ωB97M-V//ωB97X-D3(BJ) predicts that the gas-phase dissociative electron attachment e⁻ + RuMeF2 → RuMeF + F⁻ (remark: not checked against measurements) has a thermochemical threshold energy at 0 K of 1.34 eV.
CCSD(T)//ωB97X-D3(BJ) gives the F-loss channel forming RuH⁻ in DEA to gaseous RuHF (remark: not checked against measurements; a ground state's spin is unsure) a thermochemical threshold energy at 0 K of 3.76 eV.
r2SCAN-D4//ωB97X-D3(BJ) gives the gas-phase dissociative electron attachment e⁻ + GeMe2I → GeMeI + CH3⁻ (remark: not checked against measurements) a thermochemical threshold energy at 0 K of 1.86 eV.
r2SCAN-D4//ωB97X-D3(BJ) gives the gas-phase dissociative ionization e⁻ + SH(NEt2) → S(NEt2) + H⁺ + 2 e⁻ (remark: not checked against measurements) a thermochemical threshold energy at 0 K of 16.35 eV.
r2SCAN-D4//ωB97X-D3(BJ) gives the gas-phase dissociative ionization e⁻ + nPrNH2 → nPr⁺ (rearranged) + NH2 + 2 e⁻ (parent molecule: propylamine) a thermochemical threshold energy at 0 K of 10.50 eV.
B2GP-PLYP-D3(BJ)//ωB97X-D3(BJ) gives the gas-phase dissociative electron attachment e⁻ + HfCp2(OMe)2 → HfCp(OMe)2 + Cp⁻ (remark: not checked against measurements) a thermochemical threshold energy at 0 K of 1.98 eV.
CCSD(T)//ωB97X-D3(BJ) predicts that the gas-phase dissociative ionization e⁻ + AsO2Br → AsOBr + O⁺ + 2 e⁻ (remark: not checked against measurements) has a thermochemical threshold energy at 0 K of 16.46 eV.
r2SCAN-D4//ωB97X-D3(BJ) predicts that the reaction AlCl$_{2}$(g) + e⁻ → AlCl⁺(g) + Cl(g) + 2e⁻ (remark: not checked against measurements) has a thermochemical threshold energy at 0 K of 12.31 eV.
ωB97M-V//ωB97X-D3(BJ) predicts that the gas-phase dissociative electron attachment e⁻ + ZnMe(OCH2CF3) → ZnMe + OCH2CF3⁻ (remark: not checked against measurements) has a thermochemical threshold energy at 0 K of 1.53 eV.
ωB97M-V//ωB97X-D3(BJ) gives the CHFC⁻ + H fragmentation pathway of electron attachment to an isolated CHF=CH molecule (parent molecule: 2-fluorovinyl radical) (remark: not checked against measurements) a thermochemical threshold energy at 0 K of 2.26 eV.
B2GP-PLYP-D3(BJ)//ωB97X-D3(BJ) gives dissociative ionization of gaseous PdOBr into PdO + Br⁺ + 2 e⁻ by electron impact (remark: not checked against measurements) a thermochemical threshold energy at 0 K of 14.25 eV.
r2SCAN-D4//ωB97X-D3(BJ) gives the gas-phase dissociative electron attachment e⁻ + PCl2(NEt2) → PCl2⁻ + NEt2 (remark: not checked against measurements) a thermochemical threshold energy at 0 K of 1.34 eV.
PBE0-D3(BJ)//ωB97X-D3(BJ) gives the gas-phase ion-pair formation e⁻ + HCl → Cl⁻ + H⁺ + e⁻ (remark: not checked against measurements) a thermochemical threshold energy at 0 K of 14.42 eV.
ωB97M-V//ωB97X-D3(BJ) gives the gas-phase dissociative ionization e⁻ + Ta(NtBu)Br → Ta(NtBu)⁺ + Br + 2 e⁻ (remark: not checked against measurements; a ground state's spin is unsure; spin-contaminated) a thermochemical threshold energy at 0 K of 10.68 eV.
r2SCAN-D4//ωB97X-D3(BJ) predicts that the electron-attachment-induced cleavage of vapor-phase MoHF$_{3}$ into neutral MoHF$_{2}$ and the atomic fluorine anion (remark: not checked against measurements) has a thermochemical threshold energy at 0 K of 2.07 eV.
PBE0-D3(BJ)//ωB97X-D3(BJ) predicts that the gas-phase dissociative electron attachment e⁻ + SOCl2 → SOCl + Cl⁻ (remark: not checked against measurements) has a thermochemical threshold energy at 0 K of -1.33 eV.